Simulation summary

surface-hydroxylated (0001) α-Al2O3 (areal density of bridging OH = 15.3 nm⁻²), O atom (in C2H6AlO3; bonded to C and O; accepting an H bond from O) of the adsorbed product of the step O-AlMe2* + O3 → O-AlMe(OOOMe)* (earlier: AlMe3 monomer binds at O-H and loses Me as CH4), at a coverage of 0.73/nm² by r²SCAN on r²SCAN+rVV10 geometries (remark: the product may have lower forms; less sure, as electrons probably drifted into a level that the hole pulls down) -> O Bader charge (core-hole state, incl. hole charge) -0.38 e, increase in the adsorbate's Bader electron population with the core hole (an overestimate of the charge transfer) 0.12
Hf(NH2)Cl4(a) → Hf(NH)Cl4(a) + H(a) on HfN(100)-Hf/N by optB88-vdW//rev-vdW-DF2 (remark: the same calculation in rev-vdW-DF2 missed its lab check; the program warned about an electronic state) -> barrier height from the adsorbed reactant to the transition state 1.41 eV